First-principles data

According to PBEsol, BaPtZn3 intermetallic (I4mm, #107) has a formation energy of -0.4 eV per atom.
At the r2SCAN level, Pd substituting for Au in Mg2Y3Au2AgIn (Cm) (1 in 6) shows a substitution energy E_sub of 0.2 eV.
At the LDA level, La2Ir2Pt4Zn intermetallic (C2/m, #12) shows a N(E) within ~0.4 eV of EF of 0.806 states/eV per atom.
At the rev-vdW-DF2 level, a titanium substitutional on hafnium in AlB2-type HfB2 (P6/mmm, #191) (1 in 8) shows a N(E) within ~0.4 eV of EF of 0.113 states/eV per atom.
At the PBEsol level, the (110) surface of TiW2Mn (F-43m) (10.8 Å film) shows a magnetic moment of 0.2 Bohr magnetons per atom.
According to r2SCAN, the (110) surface plane of titanium tungsten carbide (Ti2W2C3) (C2/m, #12) (8.7 Å film) has a N(E) within ~0.2 eV of EF of 0.485 states/eV per atom.
According to PBEsol, the (11-20) surface plane of rosiaite-type MnSb2O6 (7.8 Å film) has a work function of 5.8 eV.
According to HSE12s+SOC, the (110) surface plane of In3SnBi intermetallic (C2/m, #12) (8.3 Å film) has a calculated bandgap energy of 0.0 eV.
According to r2SCAN, Zr substituting for Hf in ScHfRuCo (P4mm) (1 in 8) has a lattice parameter along the a axis of 3.195 Å, a c lattice constant of 6.358 Å, an average distance from the dopant site to its 14 nearest neighbors of 2.940 Å and a change in average atomic volume of 0.252 %.
According to HSE06, a neutral Ca vacancy (3-fold site) in SrCa4Ag2 (P21/m) (28-atom cell, from the pure elements) (remark: doubtful: it includes the strain energy of another functional's geometry) has a defect formation enthalpy ΔHf of 1.3 eV.
According to PBEsol+D3(BJ), a neutral vacant sulfur site (site 2 of 3) in calcium sulfide (Ca6S5) (C2/m, #12) (33-atom cell, S-rich) (remark: doubtful: it includes the strain energy of another functional's geometry) has a defect formation enthalpy ΔHf of 5.6 eV.
At the r2SCAN level, neutral antisite silicon on the germanium sublattice in YIr6Ge3Si (P-6m2, #187) (33-atom cell) shows an average outward breathing displacement of the defect's nearest neighbours of -0.045 Å and a largest displacement of a host atom of 0.053 Å.